| Formula | Case | Functional | Remark | Result |
|---|---|---|---|---|
| the aqueous cleavage of the B-O bond of B(OH)2-OSi(OH)3 (a cluster model of borosilicate glass) by OH⁻ | 3 further explicit waters, etchant at 1 mol/L, associative path | r2SCAN-D4/SMD//B3LYP-D4 | this method missed its lab check | ΔG of the reactant complex vs. separated reactants (25 °C) -31.0 kJ/mol; relative Gibbs energy of TS1 (B-O bond forming and H transfer, 25 °C, separated reactants taken as zero) 10.5 kJ/mol; free energy ΔG of the reaction intermediate referenced to infinitely separated reactants (adduct, 25 °C) -31.6 kJ/mol; Gibbs free energy of TS2 (B–O bond cleavage) relative to the separated reactants at 25 °C 9.3 kJ/mol; free energy of the product complex with respect to the isolated reactants at 25 °C -35.4 kJ/mol |
| aqueous cleavage of the Si-H bond of Si(SiH3)3-H (a cluster model of silicon) by HF2⁻ with NH4⁺ | microsolvated by 3 additional H2O, c(preassociated etchant) = 1 mol/L, associative path | LC-ωPBE-D3(BJ)/SMD//B3LYP-D4 | this method missed its lab check | ΔG of the reactant complex vs. separated reactants (25 °C) 26.3 kJ/mol; free energy of the Si–F bond-forming transition state TS1 relative to the isolated reactants at 25 °C 87.0 kJ/mol; free energy ΔG of the reaction intermediate referenced to infinitely separated reactants (adduct, 25 °C) 78.4 kJ/mol; ΔG_TS2 (Si-H breaking + H transfer, T = 25 °C, relative to the free reactants) 91.5 kJ/mol; free energy of the product complex with respect to the isolated reactants at 25 °C -24.2 kJ/mol |
| Si–Si bond cleavage by HF in water at the (100)-like SiHF-Si edge site of the H-terminated Si10 cage cluster | associative pathway, 3 additional explicit waters, etchant concentration 1 mol/L | ωB97M-V/C-PCM//B3LYP-D4 | this method missed its lab check | ΔG of the reactant complex vs. separated reactants (25 °C) 32.1 kJ/mol; relative free energy ΔG of the adduct IM1 at 25 °C (separated reactants taken as zero) 39.8 kJ/mol; ΔG_TS2 (Si-Si breaking, T = 25 °C, relative to the free reactants) 95.6 kJ/mol; free energy of intermediate 2, with the bond cleaved and a new group on the centre, relative to the isolated reactants at 25 °C 70.7 kJ/mol; free energy of the product complex with respect to the isolated reactants at 25 °C -56.1 kJ/mol |
| rupture of the Ga–P bond of Ga(OH)2(H2O)-PH2 (a molecular model of GaP) on attack by acetic acid in water | 3 extra explicit H2O, [etchant] = 1 M, incoming ligand coordinates to the metal first | LC-ωPBE-D3(BJ)/SMD//B3LYP-D4 | this method missed its lab check; includes the metal's uptake of water; the metal may hold too few waters | ΔG of the reactant complex vs. separated reactants (25 °C) -11.6 kJ/mol; free energy of the Ga–O bond-forming transition state TS1 relative to the isolated reactants at 25 °C 28.0 kJ/mol; relative free energy ΔG of IM1 at 25 °C (bond still intact, new ligand other than water at the metal centre, separated reactants taken as zero) -21.2 kJ/mol; relative free energy of the second transition structure (H transfer) at 25 °C, with the sum of the isolated reactants set to zero 36.9 kJ/mol; G_rel of intermediate 2 after coordination of a new non-water ligand to the metal and before bond cleavage (25 °C, reference: separated reactants) -10.0 kJ/mol; free energy of the product complex with respect to the isolated reactants at 25 °C -22.2 kJ/mol |